Simulation summary

melt-quenched Ta₃SiN₂ film of about 10 Å thickness between two fcc Rh(111) crystals, the lowest in energy of 3 small samples, listed from the bottom up, close-packed rows parallel, the two leads aligned
functional: r²SCAN
remark: a learned potential made the glass
average net charge of the interlayer's tantalum atoms from Bader partitioning: 1.46 e
average net charge of the interlayer's silicon atoms from Bader partitioning: 0.16 e
average net charge of the interlayer's nitrogen atoms from Bader partitioning: -1.74 e

ZnO(101̄0) (wurtzite, P6_3mc, bare surface), reaction Zn* + 2 HCl(g) + 2 N2H4(g) → Zn vacancy holding 2 H + ZnCl2(N2H4)2(g) at a top Zn atom (originally bonded to 3 O), 1.34 nm² cell
functional: r²SCAN+rVV10
remark: not checked against measurements; the last uptake includes an O atom's return to its site
energy of the overall reaction per atom removed: -3.28 eV

gas-phase reaction Si(NMe2)3(O2CH) → SiH(NMe2)3 + CO2
functional: CCSD(T)//PBE0-D3(BJ)
remark: not checked against measurements
ΔrH(298 K): 92.3 kJ/mol

RP-type layered perovskite Sr₃Ti₂O₇, (001) film at +0.5% biaxial strain, space group I4/mmm, the ideal Ruddlesden-Popper cell's axes a ≤ b
functional: PBEsol
remark: not checked against measurements
unit cell parameter a: 3.906 Å
b-axis lattice constant: 3.906 Å
c: 20.156 Å
unit-cell volume per formula unit (V/Z): 153.74 Å^3
average bond angle at anions shared by neighboring octahedra: 178.5 degrees

amorphous HfO2 with 6.7 OH per nm², reaction O-H* + HfCl4 → O-HfCl3* + HCl at a full inhibitor layer of 3-hexyne (bound by hexyne + H* → C6H11*; 2.5 per nm²), less one molecule per cell,, 1.19 nm² cell, gas at 10 Pa
functional: transition-state theory on r²SCAN+rVV10
remark: not checked against measurements; one patch of a glass that a learned potential made; with estimated vibrations
lg(r_net / s⁻¹) per site, competing pathways excluded, T = 150 °C: 4.2
lg(r_net / s⁻¹) per site, competing pathways excluded, T = 250 °C: 4.1
lg(r_net / s⁻¹) per site, competing pathways excluded, T = 350 °C: 4.1

amorphous In-Zn oxide (In:Zn = 1:5), O atom (neighbours Zn at 1.88 Å (which has 4 O), Zn at 1.93 Å (4 O), In at 2.07 Å (5 O); 3.32 Å from the defect) at an O vacancy (charge 0; the missing O was bonded to 3 In; nearest metals In at 1.8 Å, In at 1.9 Å, In at 2.3 Å, Zn at 3.1 Å and Zn at 3.2 Å)
functional: HSE06 on r²SCAN geometries
remark: such values missed their lab check; a learned potential made the glass
¹⁷O QCC (C_Q): 4.43 MHz
EFG tensor asymmetry: 0.54

cubic NTi (Fm3̄m), free-standing (100) nanofilm (thickness 0.64 nm), 3 atomic layers, with 5.6 N atoms/nm² adsorbed in an ordered layer on the top face
functional: RPBE on rescaled r²SCAN geometries
remark: this method missed its lab check on elements' work functions
average work function of the top and bottom surfaces: 3.62 eV

vacancy-compensated Mg-doped HfO₂ (monoclinic, P21/c) with 3.12% Mg on cation sites and 1.56% vacancies on O sites, clamped to the polar phase's (111) plane at -3% biaxial strain, in its own lowest orientation, one quasi-random Hf31MgO63 cell
functional: HSE06 on r²SCAN+rVV10 geometries
remark: not checked against measurements; the monoclinic phase is strongly distorted
calculated band gap (counting any defect levels): 5.7 eV

hexagonal CuInY (P6̄2m), r2SCAN structure
functional: HSE06 + Boltzmann transport with a constant mean free path
remark: the same calculation in r2SCAN missed its lab check; so anisotropic that a polycrystal's value can lie far from the mean
weak-field ordinary Hall coefficient at 295 K with the magnetic field along the a axis: 2.07 ×10⁻¹⁰ m³/C
low-field ordinary RH (295 K, H ∥ c): 15.2 ×10⁻¹⁰ m³/C
orientationally averaged weak-field ordinary Hall coefficient at 295 K: 6.44 ×10⁻¹⁰ m³/C

reaction Ru(EtCp)2* + H* → Ru(EtCp)* + EtCpH* on Ru(0001) precovered with 5.0 H per nm², 1.59 nm² cell, EtCpH: 1-ethylcyclopentadiene
functional: harmonic transition-state theory on optB88-vdW//rev-vdW-DF2
remark: the same calculation in rev-vdW-DF2 missed its lab check on clean surfaces' barriers; the search may have missed a lower arrangement of the layer; only an estimate, as no saddle converged; may be too fast, as any rise to the separated fragments isn't counted
common logarithm of the rate constant of the forward reaction in s⁻¹ per site, at 200 °C and unit coverages: -7.8
common logarithm of the rate constant of the forward reaction in s⁻¹ per site, at 300 °C and unit coverages: -4.3
common logarithm of the rate constant of the forward reaction in s⁻¹ per site, at 400 °C and unit coverages: -1.8

otherwise H-passivated Si(001)-2×1 surface, reaction C2H2(g) → C2H2* (addition to dangling bonds; one C atom bonds to each site) at the two atoms of one dimer (bare Ge and bare Ge), 2.36 nm² cell
functional: transition-state theory on ωB97M-V//r²SCAN+rVV10 with a CCSD(T) cluster correction
remark: r2SCAN+rVV10 missed its lab check on barriers
log10 k (s⁻¹) for barrier crossing from the adsorbed state, 800 °C: 10.1
log10 k (s⁻¹) for barrier crossing from the adsorbed state, 1000 °C: 10.4

the gas-phase ion-pair formation e⁻ + Co(allyl)(CO)3 → Co(allyl)(CO)2⁻ + CO⁺ + e⁻
functional: r²SCAN-D4//ωB97X-D3(BJ)
remark: not checked against measurements; the double hybrid and the other functionals disagree
Eth (thermochemical, 0 K): 14.12 eV

gaseous NbF2Cl3, name: trichlorodifluoroniobium
functional: ωB97X-D3(BJ)
net Hirshfeld charge on the Nb atom: 0.87 e
Hirshfeld charge q(F) per atom: -0.24 e
Hirshfeld charge q(Cl) per atom: -0.13 e

amorphous In-Ga-Zn oxide (In:Ga:Zn = 1:3:2), In atom (bonded to 6 O at 2.10 to 2.30 Å), defect-free, quenched sample 5
functional: LAK on r²SCAN geometries
remark: such values missed their lab check, which had only other elements; a learned potential made the glass
¹¹⁵In NMR quadrupolar coupling parameter C_Q: -147 MHz

Al(dmap)(CH3)2 adsorbed on Al/Ni-terminated NiAl(110), dmap: 1-dimethylamino-2-propoxide
functional: rev-vdW-DF2
remark: this method missed its lab check
adsorption energy E_ads (negative = bound): -1.43 eV
formation energy E_f with respect to solid aluminum and gaseous CH₄, H₂O, NH₃ and H₂: 2.78 eV

CH₃C(CH₂)CH₃* on Si-terminated TaSi₂(101̄2)
functional: r²SCAN+rVV10//rev-vdW-DF2
remark: the same calculation in rev-vdW-DF2 missed its lab check on binding energies
harmonic-oscillator adsorption free energy at 10 Pa, 200 °C: 0.24 eV
harmonic-oscillator adsorption free energy at 10 Pa, 300 °C: 0.52 eV
harmonic-oscillator adsorption free energy at 10 Pa, 400 °C: 0.80 eV